Relaxed structures from a DFT study of these cases:
- MoO2Cl2 adsorbed on a full inhibitor layer of butanethiol (bound by BuSH → C4H9S* + ½ H2; 7.0 per nm²) on bare Rh(111)
- the reaction MoO2Cl2 → MoO2Cl* + Cl* at a full inhibitor layer of butanethiol (bound by BuSH → C4H9S* + ½ H2; 7.0 per nm²) on bare Rh(111)
- the reaction [C4H9S]* + MoO2Cl2 → Cl* + [C4H9S]MoO2Cl at a full inhibitor layer of butanethiol (bound by BuSH → C4H9S* + ½ H2; 7.0 per nm²) on bare Rh(111)
- the reaction MoO2Cl2 → MoOCl2* + O* at a full inhibitor layer of butanethiol (bound by BuSH → C4H9S* + ½ H2; 7.0 per nm²) on bare Rh(111)
- MoO2Cl2 adsorbed on a full inhibitor layer of butanethiol (bound by BuSH → C4H9S* + ½ H2; 7.0 per nm²), less one molecule per cell, on bare Rh(111)
- the reaction MoO2Cl2 → MoOCl2* + O* at a full inhibitor layer of butanethiol (bound by BuSH → C4H9S* + ½ H2; 7.0 per nm²), less one molecule per cell, on bare Rh(111)
- the reaction MoO2Cl2 → MoO2Cl* + Cl* at a full inhibitor layer of butanethiol (bound by BuSH → C4H9S* + ½ H2; 7.0 per nm²), less one molecule per cell, on bare Rh(111)
- the reaction [C4H9S]* + MoO2Cl2 → Cl* + [C4H9S]MoO2Cl at a full inhibitor layer of butanethiol (bound by BuSH → C4H9S* + ½ H2; 7.0 per nm²), less one molecule per cell, on bare Rh(111)

They can include metastable forms and reference structures, such as a clean host or a free molecule. Learned potentials proposed many of the starting structures, and made any amorphous part.

A slab (C24Cl2H54MoO2Rh64S6, net moment 8.1 μB), relaxed in r2SCAN+rVV10 with the first 32 atoms held:
153
Lattice="10.7142 0 0 -5.3571 9.2788 0 0 0 30" pbc="T T F"
Rh 0 1.546 6
Rh 2.679 1.546 6
Rh 5.357 1.546 6
Rh 8.036 1.546 6
Rh -1.339 3.866 6
Rh 1.339 3.866 6
Rh 4.018 3.866 6
Rh 6.696 3.866 6
Rh -2.679 6.186 6
Rh 0 6.186 6
Rh 2.679 6.186 6
Rh 5.357 6.186 6
Rh -4.018 8.506 6
Rh -1.339 8.506 6
Rh 1.339 8.506 6
Rh 4.018 8.506 6
Rh 1.339 0.773 8.187
Rh 4.018 0.773 8.187
Rh 6.696 0.773 8.187
Rh 9.375 0.773 8.187
Rh 0 3.093 8.187
Rh 2.679 3.093 8.187
Rh 5.357 3.093 8.187
Rh 8.036 3.093 8.187
Rh -1.339 5.413 8.187
Rh 1.339 5.413 8.187
Rh 4.018 5.413 8.187
Rh 6.696 5.413 8.187
Rh -2.679 7.732 8.187
Rh 0 7.732 8.187
Rh 2.679 7.732 8.187
Rh 5.357 7.732 8.187
Rh 1.335 2.324 10.313
Rh 4.012 2.313 10.349
Rh 6.71 2.316 10.346
Rh 9.368 2.324 10.321
Rh 5.36 4.627 10.322
Rh 1.354 6.947 10.343
Rh -2.673 9.273 10.313
Rh 2.671 9.268 10.344
Rh 5.353 0 10.354
Rh 10.704 0.001 10.351
Rh 2.671 4.642 10.394
Rh -2.68 4.654 10.371
Rh -0.011 4.652 10.363
Rh 6.672 6.946 10.368
Rh -1.352 6.951 10.357
Rh 4.007 6.955 10.396
Rh 0.008 1.53 12.476
Rh 4.006 3.813 12.506
Rh 6.643 3.814 12.477
Rh -0.017 6.18 12.509
Rh -4.048 8.526 12.482
Rh 1.31 8.52 12.513
Rh -1.31 8.58 12.504
Rh 2.669 1.536 12.577
Rh 8.016 1.516 12.552
Rh 5.394 1.554 12.587
Rh 1.412 3.849 12.615
Rh -1.383 3.879 12.63
Rh 5.335 6.171 12.561
Rh 4.058 8.538 12.582
Rh -2.719 6.166 12.766
Rh 2.699 6.187 12.886
O 0.015 3.045 13.732
S 1.062 7.109 14.23
S -2.727 7.938 14.171
S 7.991 4.545 14.342
S 8.729 0.429 14.446
S 4.27 5.481 14.47
O 2.118 1.438 14.617
S 5.02 1.676 14.804
Mo 2.946 2.967 14.787
H 0.198 1.041 15.329
H -0.963 2.325 15.504
C 9.887 1.251 15.628
H 7.156 2.354 15.58
H -0.731 4.597 15.618
H 4.786 7.477 15.677
Cl 1.463 4.454 15.79
C -1.712 5.016 15.833
H -1.629 6.1 15.797
H -4.305 8.531 15.804
H 0.034 8.528 15.785
C 4.172 6.618 15.931
C -3.438 7.874 15.87
C 0.938 7.924 15.907
H 1.791 8.608 15.872
C 6.169 2.392 16.037
H -3.776 6.843 15.989
H 3.143 6.951 15.991
H 5.889 3.436 16.173
H 3.072 0.11 16.85
H -1.596 7.773 16.998
C -2.533 8.333 16.991
C 9.61 0.83 17.059
H 8.471 3.411 17.134
C -2.272 4.502 17.144
H 5.659 5.62 17.121
H 0.047 6.425 17.142
H 4.063 4.912 17.206
C 4.593 5.867 17.178
H 1.768 6.385 17.17
C 0.921 7.066 17.155
H 4.372 9.028 17.174
H 6.814 0.789 17.291
H 8.571 1.048 17.315
C 6.088 1.594 17.336
Cl 3.226 2.625 17.252
H 7.39 4.779 17.253
H 5.111 1.123 17.41
H 0.85 1.385 17.809
H -0.331 2.641 17.916
C -0.202 1.563 18.048
H -4.255 8.607 18.209
H -0.44 4.748 18.257
H -1.521 6.12 18.323
C -3.274 8.142 18.313
C -1.494 5.03 18.351
H 5.737 3.362 18.487
C 4.31 6.601 18.485
H 3.277 6.945 18.482
H -3.464 7.074 18.477
C 0.96 7.877 18.45
H 1.868 8.488 18.454
H 0.128 8.58 18.489
C 6.317 2.44 18.583
H 7.363 2.732 18.631
H 4.923 7.497 18.562
H 2.945 0.536 19.364
C -0.503 1.177 19.49
C -2.577 8.747 19.52
H 1.664 6.178 19.623
H 10.422 0.121 19.677
H 9.155 1.335 19.729
C -2.018 4.578 19.708
H 3.926 4.814 19.651
C 4.544 5.715 19.7
C 0.949 7 19.699
H -1.61 8.277 19.71
H 7.629 4.784 19.814
H 5.586 5.392 19.756
H 4.89 1.47 19.893
C 5.943 1.753 19.888
H -1.866 3.511 19.87
H -0.031 6.559 19.871
H 6.534 0.851 20.058
H 0.095 1.762 20.193
H -3.185 8.626 20.419
H -1.498 5.104 20.512
H 4.309 6.242 20.627
H 1.205 7.586 20.584
H 6.113 2.422 20.735

A slab (C24H54Rh64S6, net moment 7.2 μB), relaxed in r2SCAN+rVV10 with the first 32 atoms held:
148
Lattice="10.7142 0 0 -5.3571 9.2788 0 0 0 27.5" pbc="T T F"
Rh 0 1.546 6
Rh 2.679 1.546 6
Rh 5.357 1.546 6
Rh 8.036 1.546 6
Rh -1.339 3.866 6
Rh 1.339 3.866 6
Rh 4.018 3.866 6
Rh 6.696 3.866 6
Rh -2.679 6.186 6
Rh 0 6.186 6
Rh 2.679 6.186 6
Rh 5.357 6.186 6
Rh -4.018 8.506 6
Rh -1.339 8.506 6
Rh 1.339 8.506 6
Rh 4.018 8.506 6
Rh 1.339 0.773 8.187
Rh 4.018 0.773 8.187
Rh 6.696 0.773 8.187
Rh 9.375 0.773 8.187
Rh 0 3.093 8.187
Rh 2.679 3.093 8.187
Rh 5.357 3.093 8.187
Rh 8.036 3.093 8.187
Rh -1.339 5.413 8.187
Rh 1.339 5.413 8.187
Rh 4.018 5.413 8.187
Rh 6.696 5.413 8.187
Rh -2.679 7.732 8.187
Rh 0 7.732 8.187
Rh 2.679 7.732 8.187
Rh 5.357 7.732 8.187
Rh 0 0 10.343
Rh 1.34 2.318 10.337
Rh 4.026 2.327 10.34
Rh 9.37 2.323 10.343
Rh 2.677 4.646 10.333
Rh 5.375 4.636 10.336
Rh 1.342 6.947 10.339
Rh -2.67 9.274 10.33
Rh 0.001 9.269 10.326
Rh 8.033 -0.001 10.358
Rh 6.712 2.319 10.369
Rh -0.013 4.649 10.366
Rh -2.684 4.663 10.351
Rh -1.354 6.96 10.368
Rh 4.019 6.969 10.358
Rh 6.688 6.958 10.377
Rh 5.355 1.546 12.516
Rh 0.041 1.556 12.456
Rh -1.302 3.835 12.529
Rh 1.311 3.845 12.492
Rh 3.989 3.844 12.519
Rh 6.667 3.804 12.515
Rh 2.681 6.159 12.55
Rh 5.336 6.216 12.533
Rh -4.051 8.529 12.537
Rh -1.345 8.514 12.472
Rh 1.317 8.48 12.527
Rh 8.019 1.503 12.582
Rh 2.659 1.605 12.571
Rh -0.008 6.156 12.565
Rh 4.02 8.529 12.585
Rh -2.715 6.188 12.841
S 8.126 4.384 14.245
S 4.092 5.318 14.242
S 4.067 1.138 14.313
S 0.901 7.191 14.351
S -3.182 7.775 14.44
S 8.706 0.366 14.482
H 0.309 0.823 15.085
H -0.69 2.277 15.161
C -0.658 1.216 15.422
H 4.769 3.154 15.481
H 5.433 7.649 15.627
H 5.886 1.807 15.69
C 4.828 2.091 15.714
H 2.219 5.484 15.694
H -0.993 7.975 15.677
C 3.26 5.773 15.838
H 6.341 6.139 15.77
H 3.305 6.866 15.849
C 6.422 7.225 15.813
C 0.088 7.956 15.824
H 0.462 8.981 15.824
H -0.821 4.421 15.859
C -1.843 4.804 15.902
H -1.801 5.892 15.939
C 9.856 0.998 16.913
H 8.033 3.121 16.939
H 3.996 0.624 17.043
C 4.165 1.705 17.025
C 8.067 4.21 17.041
H 7.027 4.544 16.97
H -3.577 8.822 17.049
H 3.167 2.158 17.078
H 3.658 4.076 17.067
C 3.843 5.147 17.089
H 4.926 5.286 17.121
H 0.241 6.185 17.055
C 0.53 7.242 17.088
H 1.616 7.268 17.127
H -2.624 7.369 17.137
C -3.655 7.731 17.098
H 4.564 9.206 17.139
H 8.84 1.297 17.198
H 0.158 2.817 17.447
H 1.164 1.395 17.522
C 0.16 1.763 17.752
H 5.975 1.635 18.178
C 4.985 2.101 18.248
H 5.175 3.177 18.239
H 2.129 5.506 18.32
C 3.198 5.732 18.346
H 3.274 6.825 18.312
H -1.104 7.963 18.292
C -2.075 4.595 18.403
H 6.276 6.23 18.408
C 6.351 7.319 18.381
H 5.322 7.691 18.375
C -0.015 7.899 18.351
H 0.347 8.928 18.377
H -1.047 4.229 18.481
H -2.008 5.685 18.465
C -0.103 1.649 19.247
H -1.065 2.089 19.512
H 7.698 2.982 19.515
H -0.125 0.604 19.562
H 4.225 0.621 19.645
C 4.309 1.704 19.554
H 3.293 2.107 19.603
C 7.815 4.067 19.57
H 6.811 4.495 19.572
H 0.101 6.148 19.645
C -3.646 7.802 19.636
H -3.45 8.875 19.591
C 3.767 5.234 19.665
C 0.379 7.206 19.651
H 0.667 2.157 19.834
H 3.664 4.155 19.764
H 4.825 5.481 19.771
H -2.684 7.298 19.762
H 1.455 7.263 19.823
H 4.857 2.075 20.423
H -2.432 4.307 20.528
H 3.24 5.692 20.506
H -4.238 7.607 20.533
H -0.116 7.675 20.505

A slab (C24H54Rh64S6, net moment 6.9 μB), relaxed in r2SCAN+rVV10 with the first 32 atoms held:
148
Lattice="10.7142 0 0 -5.3571 9.2788 0 0 0 27.5" pbc="T T F"
Rh 0 1.546 6
Rh 2.679 1.546 6
Rh 5.357 1.546 6
Rh 8.036 1.546 6
Rh -1.339 3.866 6
Rh 1.339 3.866 6
Rh 4.018 3.866 6
Rh 6.696 3.866 6
Rh -2.679 6.186 6
Rh 0 6.186 6
Rh 2.679 6.186 6
Rh 5.357 6.186 6
Rh -4.018 8.506 6
Rh -1.339 8.506 6
Rh 1.339 8.506 6
Rh 4.018 8.506 6
Rh 1.339 0.773 8.187
Rh 4.018 0.773 8.187
Rh 6.696 0.773 8.187
Rh 9.375 0.773 8.187
Rh 0 3.093 8.187
Rh 2.679 3.093 8.187
Rh 5.357 3.093 8.187
Rh 8.036 3.093 8.187
Rh -1.339 5.413 8.187
Rh 1.339 5.413 8.187
Rh 4.018 5.413 8.187
Rh 6.696 5.413 8.187
Rh -2.679 7.732 8.187
Rh 0 7.732 8.187
Rh 2.679 7.732 8.187
Rh 5.357 7.732 8.187
Rh 1.343 2.321 10.33
Rh 4.02 2.319 10.313
Rh 9.369 2.319 10.335
Rh 0.003 4.643 10.344
Rh 5.355 4.636 10.349
Rh 8.031 4.641 10.31
Rh -2.679 9.269 10.347
Rh 2.678 9.271 10.329
Rh 6.691 2.319 10.36
Rh 2.688 4.649 10.369
Rh -1.349 6.946 10.369
Rh 1.351 6.953 10.372
Rh 4.015 6.955 10.389
Rh 6.695 6.951 10.364
Rh -0.011 9.257 10.354
Rh 5.359 9.263 10.356
Rh 5.362 1.509 12.525
Rh 0.03 1.578 12.46
Rh 2.64 1.566 12.495
Rh 8.027 1.554 12.518
Rh -1.309 3.85 12.537
Rh 1.332 3.844 12.476
Rh 6.691 3.838 12.502
Rh -2.688 6.145 12.527
Rh 5.344 6.217 12.531
Rh 1.3 8.528 12.486
Rh 4.012 3.823 12.55
Rh 0.02 6.201 12.552
Rh -4.024 8.537 12.581
Rh -1.357 8.507 12.592
Rh 4.026 8.545 12.577
Rh 2.681 6.207 12.934
S 4.369 2.399 14.317
S -2.558 4.595 14.253
S 8.731 0.533 14.382
S -2.742 8.153 14.41
S 4.347 5.805 14.482
S 1.051 6.069 14.544
H -0.536 2.403 14.955
H 0.508 8.391 15.027
H 0.22 0.836 15.304
C -0.704 1.41 15.387
H 2.369 1.053 15.536
H 6.365 2.256 15.641
H 5.725 3.916 15.609
C 1.063 7.614 15.566
H 2.105 7.931 15.6
C 5.463 2.866 15.745
H -1.674 6.27 15.675
H 4.142 7.942 15.665
C 2.748 0.069 15.814
H 3.827 0.161 15.95
H -0.856 4.712 15.926
C -1.828 5.204 15.851
C 4.612 6.979 15.869
H 5.695 7.128 15.872
C 9.513 1.489 16.819
H 8.52 1.953 16.832
H 7.047 5.446 16.935
C 4.73 2.61 17.049
H -0.555 7.437 16.979
C 0.536 7.385 16.975
H -4.346 8.947 17.03
H 4.463 1.557 17.103
H 3.782 3.163 17.053
H 7.805 3.882 17.149
C -2.697 4.95 17.066
H -3.114 7.71 17.114
C -3.264 8.794 17.071
H 9.371 0.474 17.205
H 4.465 5.295 17.184
H 3.03 6.285 17.156
C 4.124 6.334 17.157
H 0.791 6.37 17.306
H -0.174 3.289 17.392
H 6.14 0.125 17.696
H 0.748 1.833 17.65
C -0.257 2.253 17.736
H 2.19 8.39 17.9
C 1.098 8.391 17.976
C 2.67 0.151 18.331
H 2.569 1.238 18.274
H 6.506 2.446 18.251
C 5.54 2.964 18.291
H 5.77 4.03 18.284
H -1.844 6.512 18.286
H -1.611 9.239 18.342
C -2.036 5.438 18.359
C 4.625 7.044 18.409
H 5.718 7.051 18.39
H 4.323 8.097 18.391
H -1.05 4.972 18.457
C -0.722 2.211 19.183
H 8.982 2.614 19.274
C 0.689 8.085 19.412
H 9.962 1.183 19.554
C 4.833 2.603 19.592
H 3.832 3.042 19.632
C -2.85 5.173 19.62
H 6.894 5.67 19.583
H -0.392 8.153 19.553
C -3.303 8.934 19.631
H 4.723 1.523 19.697
H 3.045 6.388 19.738
C 4.136 6.395 19.694
H 0.981 7.068 19.689
H -4.378 9.119 19.655
H -0.07 2.787 19.844
H 7.675 4.109 19.765
H 4.473 5.359 19.765
H -3.15 7.862 19.763
H 1.161 8.772 20.118
H 2.498 0.163 20.49
H 5.391 2.967 20.458
H -2.323 5.539 20.504
H 4.502 6.926 20.576

A slab (C24Cl2H54MoO2Rh64S6, net moment 6.7 μB), relaxed in r2SCAN+rVV10 with the first 32 atoms held:
153
Lattice="10.7142 0 0 -5.3571 9.2788 0 0 0 30" pbc="T T F"
Rh 0 1.546 6
Rh 2.679 1.546 6
Rh 5.357 1.546 6
Rh 8.036 1.546 6
Rh -1.339 3.866 6
Rh 1.339 3.866 6
Rh 4.018 3.866 6
Rh 6.696 3.866 6
Rh -2.679 6.186 6
Rh 0 6.186 6
Rh 2.679 6.186 6
Rh 5.357 6.186 6
Rh -4.018 8.506 6
Rh -1.339 8.506 6
Rh 1.339 8.506 6
Rh 4.018 8.506 6
Rh 1.339 0.773 8.187
Rh 4.018 0.773 8.187
Rh 6.696 0.773 8.187
Rh 9.375 0.773 8.187
Rh 0 3.093 8.187
Rh 2.679 3.093 8.187
Rh 5.357 3.093 8.187
Rh 8.036 3.093 8.187
Rh -1.339 5.413 8.187
Rh 1.339 5.413 8.187
Rh 4.018 5.413 8.187
Rh 6.696 5.413 8.187
Rh -2.679 7.732 8.187
Rh 0 7.732 8.187
Rh 2.679 7.732 8.187
Rh 5.357 7.732 8.187
Rh 1.338 2.322 10.306
Rh 4.018 2.32 10.31
Rh -2.68 4.643 10.302
Rh 0.005 4.642 10.348
Rh 5.348 4.64 10.343
Rh -2.679 9.271 10.343
Rh 2.673 9.273 10.323
Rh 6.687 2.322 10.355
Rh 9.365 2.315 10.352
Rh 2.681 4.651 10.4
Rh -1.334 6.946 10.38
Rh 1.349 6.954 10.394
Rh 4.003 6.959 10.384
Rh 6.69 6.958 10.353
Rh -0.006 9.251 10.354
Rh 5.349 9.273 10.379
Rh 2.667 1.547 12.461
Rh 5.365 1.508 12.499
Rh 0.011 1.556 12.473
Rh 8.019 1.551 12.521
Rh 6.687 3.848 12.502
Rh -1.351 3.877 12.513
Rh 1.347 3.863 12.472
Rh -2.697 6.174 12.511
Rh 5.334 6.217 12.515
Rh 1.296 8.518 12.506
Rh 4.031 3.82 12.564
Rh 0.034 6.199 12.616
Rh -4.03 8.524 12.573
Rh -1.359 8.509 12.603
Rh 4.017 8.539 12.583
Rh 2.682 6.21 13.07
S -2.642 4.647 14.214
S 4.469 2.38 14.325
S 8.322 0.293 14.353
Cl 0.847 2.599 14.394
S -2.757 8.283 14.426
S 4.433 5.788 14.492
S 1.014 6.072 14.738
H 6.596 2.551 15.433
H 2.346 1.198 15.495
H -0.375 7.878 15.491
H 9.105 2.209 15.604
H 4.497 7.963 15.598
C 5.585 2.833 15.727
H -2.222 6.416 15.741
H 1.333 8.303 15.65
C 2.698 0.219 15.808
H 10.214 0.854 15.758
C 9.161 1.135 15.784
H 5.519 3.921 15.781
C 4.862 6.966 15.832
H 5.955 6.989 15.788
C 0.598 7.515 15.827
H -1.073 5.051 15.874
C -2.121 5.331 15.852
H 3.768 0.296 15.995
O 2.855 3.82 16.325
O 0.096 3.631 16.947
H -4.455 8.953 16.85
H 5.348 1.108 16.976
C 5.104 2.173 17.008
H 4.022 2.252 17.039
Mo 1.498 4.606 16.963
H 6.811 5.102 17.024
C -3.384 9.006 17.047
C 8.496 0.733 17.087
H 7.444 1.031 17.062
H 7.882 3.713 17.053
C 7.86 4.803 17.064
H 4.519 5.348 17.208
C 4.372 6.43 17.167
H 3.286 6.586 17.22
H 3.142 8.918 17.184
C 0.574 7.062 17.275
H -3.063 7.984 17.279
H -0.124 6.22 17.394
H 1.59 6.755 17.601
H 1.776 1.61 18.081
H -0.869 8.428 18.054
C 2.249 0.636 18.245
H 9.128 2.437 18.244
H 5.518 3.881 18.225
H 0.789 8.983 18.2
H 3.318 0.834 18.281
H -0.463 1.126 18.264
C 9.181 1.348 18.306
H 6.737 2.643 18.337
C 5.659 2.8 18.282
H -2.173 6.41 18.324
H 6.099 6.91 18.327
C 0.146 8.108 18.305
H 4.895 8.165 18.318
H -1.191 4.952 18.406
C -2.219 5.315 18.362
C 5.022 7.083 18.379
Cl 1.878 4.455 19.269
C 1.84 0.073 19.601
C 8.596 0.863 19.626
C 5.011 2.306 19.569
H 3.953 2.568 19.6
H 7.539 1.126 19.719
H 5.095 1.223 19.682
C 7.807 4.895 19.655
H 6.757 5.183 19.678
C 4.49 6.584 19.712
C 0.204 7.604 19.74
H 3.313 9.056 19.72
H -4.596 9.247 19.708
H 7.861 3.815 19.802
H 4.588 5.501 19.807
H 3.429 6.806 19.829
H -3.071 8.365 19.769
H -0.383 6.696 19.874
H 1.229 7.371 20.034
H 2.184 0.734 20.4
H 5.493 2.764 20.437
H -0.179 8.36 20.427
H 9.122 1.306 20.474
H -2.415 5.365 20.51
H 5.028 7.051 20.541

A slab (C20ClH45Rh64S5, net moment 7.3 μB), relaxed in r2SCAN+rVV10 with the first 32 atoms held:
135
Lattice="10.7142 0 0 -5.3571 9.2788 0 0 0 30" pbc="T T F"
Rh 0 1.546 6
Rh 2.679 1.546 6
Rh 5.357 1.546 6
Rh 8.036 1.546 6
Rh -1.339 3.866 6
Rh 1.339 3.866 6
Rh 4.018 3.866 6
Rh 6.696 3.866 6
Rh -2.679 6.186 6
Rh 0 6.186 6
Rh 2.679 6.186 6
Rh 5.357 6.186 6
Rh -4.018 8.506 6
Rh -1.339 8.506 6
Rh 1.339 8.506 6
Rh 4.018 8.506 6
Rh 1.339 0.773 8.187
Rh 4.018 0.773 8.187
Rh 6.696 0.773 8.187
Rh 9.375 0.773 8.187
Rh 0 3.093 8.187
Rh 2.679 3.093 8.187
Rh 5.357 3.093 8.187
Rh 8.036 3.093 8.187
Rh -1.339 5.413 8.187
Rh 1.339 5.413 8.187
Rh 4.018 5.413 8.187
Rh 6.696 5.413 8.187
Rh -2.679 7.732 8.187
Rh 0 7.732 8.187
Rh 2.679 7.732 8.187
Rh 5.357 7.732 8.187
Rh 8.033 0.001 10.325
Rh 1.34 2.32 10.325
Rh 6.687 2.311 10.345
Rh 0 4.636 10.336
Rh 5.347 4.642 10.345
Rh 8.029 4.637 10.314
Rh -1.354 6.961 10.341
Rh 4.021 6.97 10.333
Rh 2.676 0.003 10.352
Rh 10.71 0.005 10.393
Rh 4.015 2.342 10.369
Rh 9.37 2.304 10.359
Rh 2.683 4.631 10.382
Rh -4.018 6.961 10.36
Rh 1.336 6.959 10.357
Rh -0.01 9.269 10.361
Rh 2.655 1.54 12.486
Rh 5.369 1.5 12.525
Rh 8.015 1.541 12.55
Rh 0.02 1.559 12.517
Rh 6.709 3.833 12.468
Rh -1.359 3.852 12.511
Rh 1.314 3.858 12.515
Rh -2.69 6.13 12.542
Rh 0.009 6.188 12.473
Rh 2.6 6.221 12.534
Rh 5.375 6.218 12.512
Rh 1.271 8.479 12.513
Rh -4.028 8.511 12.579
Rh -1.355 8.49 12.602
Rh 4.014 8.521 12.579
Rh 4.043 3.8 12.867
S 3.996 5.685 14.146
S 8.217 0.14 14.318
S -2.198 4.798 14.376
S -2.742 8.172 14.414
S 4.576 2.254 14.467
Cl 0.9 2.724 14.584
H 0.04 5.198 15.216
H 6.078 3.897 15.438
H 6.762 2.283 15.452
C -0.956 5.509 15.54
H -1.038 6.598 15.466
H 10.212 0.438 15.642
H 9.223 1.9 15.616
C 9.192 0.817 15.749
H 2.196 0.947 15.7
C 5.854 2.854 15.659
H 4.632 7.249 15.761
C 2.702 0.001 15.887
C 4.427 6.179 15.857
H 3.768 0.2 16.023
H 5.373 5.678 16.081
H 2.469 6.496 16.665
H 3.034 4.842 16.813
C -1.29 5.007 16.932
C 3.353 5.888 16.884
H -1.185 3.916 16.951
H -4.302 8.396 16.966
C 8.563 0.422 17.07
H 7.543 0.817 17.129
C 5.354 2.653 17.079
H -2.344 5.218 17.149
H -2.791 7.525 17.129
C -3.22 8.534 17.085
H 3.109 8.612 17.131
H 4.351 3.086 17.184
H 5.235 1.581 17.276
H 0.634 5.424 17.775
H 6.403 4.329 17.926
H 7.281 2.828 18.033
C -0.414 5.622 18.014
H -0.533 6.713 18.001
H 9.52 2.018 18.146
C 6.279 3.259 18.129
H 10.401 0.512 18.174
C 9.393 0.935 18.244
C 3.887 6.185 18.285
H 4.276 7.209 18.31
H 1.988 0.98 18.374
C -2.93 9.254 18.4
H 3.51 0.122 18.491
H 4.749 5.539 18.478
H 2.014 6.687 19.256
H -0.553 3.999 19.444
H 2.452 4.985 19.383
C -0.746 5.074 19.395
C 2.854 6.001 19.386
C 5.752 3.054 19.542
C 8.784 0.608 19.6
H -1.803 5.226 19.632
H -2.99 7.486 19.647
H -4.528 8.343 19.556
C -3.444 8.48 19.606
H 7.795 1.059 19.703
H 4.77 3.52 19.665
H 3.312 8.809 19.732
H 5.634 1.99 19.764
H -0.156 5.554 20.178
H 6.422 3.48 20.291
H 9.406 0.979 20.417
H 3.289 6.186 20.371
H -3.216 8.991 20.543
